ThSi2-type BaGe2 (I41/amd) by DFT (r2SCAN) -> calculated density 5.54 g/cm^3, E_hull (compound itself excluded from the hull) 50 meV atom⁻¹, cohesive energy (E_coh) 3.84 eV/atom, density of states at the Fermi energy 0.36 per eV per atom; vs expt.: density = 5.6 g/cm³ (alpha-ThSi2 type, high-pressure phase, measured density)